Computed values

Calculations on the reaction WO2Cl2* → WO2Cl* + Cl* on Si-terminated tetragonal WSi2(112) precovered with 12.9 O per nm² (1.24 nm² cell) with rev-vdW-DF2 (remark: the surface itself rearranges; may include a further rebuilding of the surface) yield a breaking W-Cl bond distance at the TS of 2.82 Å, a magnitude of the imaginary vibrational wavenumber at the saddle point, slab kept rigid of 47 cm^-1, a q$_{ads}$(TS), net Bader charge of -1.01 e and a ZPE correction to the forward barrier of 0.00 eV.